DFT results

Compound & Symmetry & Case & Theory & Remark & Result \\
\hline
CuAu-I ordered In$_{0.5}$Ga$_{0.5}$As & - & $\mathrm{V_{As}}$–$\mathrm{Te_{As}}$, In and Ga in alternate (001) planes (the real alloy is mostly random), charge +2, atom: Te with 2 Ga at 2.71 to 2.75 Å and 2 In at 2.83 to 2.93 Å, part of the defect & PBEsol ΔSCF on r2SCAN geometries & such values missed their lab check, which had only other elements; one k-point can split like atoms by about 0.3 eV & Te 3d core-level shift with respect to Te_As in the +1 charge state 0.01 eV \\
zinc-blende CdTe & F-43m & In on Cd's site next to a vacancy of Te, charge +1, atom: Te with 3 Cd at 2.81 to 2.84 Å and 1 In at 3.11 Å, 3.1 Å from the defect & r2SCAN ΔSCF & such values missed their lab check, which had only other elements & binding-energy shift of the Te 3d photoemission peak from its position in the defect-free material 0.03 eV; Te 3d BE shift due to initial-state effects, relative to the perfect lattice 0.07 eV; final-state term of the Te 3d CLS (referenced to the defect-free bulk) -0.04 eV \\
gallium arsenide (GaAs) & - & $\mathrm{Te_{As}}$–$\mathrm{Mg_{Ga}}$, charge 0, atom: Te with 3 Ga at 2.65 Å and 1 Mg at 2.75 Å, part of the defect & r2SCAN ΔSCF & such values missed their lab check, which had only other elements; one k-point can split like atoms by about 0.3 eV & Te 3d core-level shift with respect to Te_As in the +1 charge state -0.47 eV; initial-state term of ΔE$_{B}$(Te 3d) (reference: Te on the As site, defect charge +1) -0.57 eV; final-state screening term in ΔE$_{B}$(Te 3d) relative to Te_As(q = +1) 0.10 eV \\